Calculated properties

Q: What does PBE give for a neutral N vacancy (site 1 of 2) in Sc2InN3 (Immm) (under +2.4% of biaxial strain in the (001) plane ({110} on the underlying cubic axes), 30-atom cell, from the pure elements) (remark: doubtful: it includes the strain energy of another functional's geometry)?
A: The formation energy is 2.92 eV.

Task: estimate the r2SCAN result for a neutral Al interstitial in GaAl3B2N6 (Cm) (36-atom cell, from the pure elements) (remark: doubtful: it includes the strain energy of another functional's geometry).
Answer: formation energy 1.85 eV

Q: What does PET-OMat-S (machine-learned potential) give for a neutral vacancy on the scandium sublattice in ScGaAl₂O₆ (No. 146) (40-atom cell, μi = μi(pure element))?
A: The formation energy is 12.27 eV.

Task: estimate the PBE result for neutral antisite yttrium on the hafnium sublattice (next to 2 Co) in Y₃Hf₃CoHg₂ (No. 38) (27-atom cell, μi = μi(pure element)) (remark: doubtful: it includes the strain energy of another functional's geometry).
Answer: formation energy 0.25 eV

Q: What does MACE-MPA-0 (machine-learned potential) give for neutral hydrogen in an interstitial position in Fe (elemental iron) (No. 225) (27-atom cell, μi = μi(pure element))?
A: The formation energy is 0.16 eV.

Task: estimate the PBEsol result for a neutral vacancy on the oxygen sublattice in siderite (ferrous carbonate) (30-atom cell, μi = μi(pure element)).
Answer: formation energy 4.04 eV

Task: estimate the MACE-MPA-0 (machine-learned potential) result for neutral oxygen in an interstitial position in hcp thallium metal (biaxially strained by -1% in the (0001) plane, supercell of 36 atoms, pure-element chemical potentials).
Answer: formation energy -1.44 eV

Task: estimate the r²SCAN+rVV10 result for a neutral vacancy on the tungsten sublattice in 2H-tungsten(IV) selenide (24-atom simulation cell, W-rich chemical potentials).
Answer: formation energy 5.04 eV

Q: What does PBE give for a neutral In vacancy (site 2 of 2) in In2Al2BAs5 (P1) (30-atom cell, from the pure elements) (remark: doubtful: it includes the strain energy of another functional's geometry)?
A: The formation energy is 2.26 eV.

Task: estimate the r2SCAN result for neutral antisite silver on the strontium sublattice in SrAg₂Ge₂ (No. 139) (25-atom cell, μi = μi(pure element)).
Answer: formation energy 3.74 eV

Q: What does PBE give for a neutral vacancy on the silicon sublattice in WGeSi (No. 107) (27-atom cell, μi = μi(pure element))?
A: The formation energy is 1.65 eV.

Q: What does LDA give for a neutral vacancy on the oxygen sublattice in BeO (beryllia) (No. 136) (32-atom simulation cell, O-rich chemical potentials) (remark: doubtful: it includes the strain energy of another functional's geometry)?
A: The formation energy is 8.08 eV.